Crystal; Symmetry; Case; experimental value; Functional; Calculated electronic band gap [eV]
MgPdGa; Pnma, #62; (010) surface, 8.3 Å thick layer; -; HSE; 0.00
Pb6Sn4S6Te3Se; Cm, #8; -; -; HSE; 0.39
VWPd4; P4/mmm, #123; (110) surface, 5.8 Å thick layer; -; HSE; 0.00
Ti2Br4ICl; Pm; -; -; HSE06+D3(BJ); 1.51
ZnSe; R3m, #160; -; ZnSe (F-43m): band gap = 2.7 eV (bulk); HISS; 2.80
LaPd4AlIn; I-4m2, #119; -; -; vdW-DF2; 0.00
ScZrGe; P4/nmm, #129; (001) surface, 15.0 Å thick layer; -; HISS; 0.00
Ir8Cu2Al5Ga; Amm2; -; -; HISS; 0.00
CaLaS2; -; (110)-oriented slab, around 12 Å thick, {100} surface in the parent cubic setting, substitutional Mg on the outermost Ca sites; -; HSE; 0.00
Hg2Mg3STe3Se; Pm, #6; -; -; r2SCANh; 0.27
LuH2Br; R-3m, #166; two-dimensional (2D) nanosheet, 1 monolayer; -; LDA; 1.28
CdHg2Te3; Cmc21; -; -; HSE; 0.48